Formula  Case  Functional  Si self-force constant along the softest principal axis [eV/Å²]  on-site force constant of Si along the intermediate principal axis [eV/Å²]  on-site force constant of Si along the stiffest direction [eV/Å²]
β-Ga2O3  Si_O, 3-coordinated O site next to two Ga_tet, uncharged, Si off-site in the optimized geometry  DFT-HSE06  20.9  22.9  26.4